DFT results

single Ni atom adsorbed on bare Si(100) in the p(2×2) asymmetric-dimer reconstruction by r²SCAN+rVV10 -> distance to the closest Si atom at the transition state for the easiest surface hop 2.07 Å, transition-state height above the clean surface's topmost atom, for the lowest-barrier hop -0.18 Å, absolute value of the Hirshfeld-projected spin moment on the adatom, easiest-hop TS 0.00 μ_B